Q: What does r2SCAN give for a Zn atom (bonded to 4 O; 3.35 Å from the defect) at an O vacancy holding two H (charge 0; as two H on metals; the missing O was bonded to 2 In and 2 Zn; nearest metals Zn at 1.8 Å, Zn at 2.0 Å, In at 2.2 Å, Ga at 3.4 Å and Ga at 3.5 Å) in amorphous InGaZnO4 quenched at 270 K/ps (remark: such values missed their lab check; a learned potential made the glass; includes a lasting rearrangement of the glass)?
A: The ⁶⁷Zn quadrupolar coupling constant C_Q is 24.9 MHz and the ηQ is 0.26.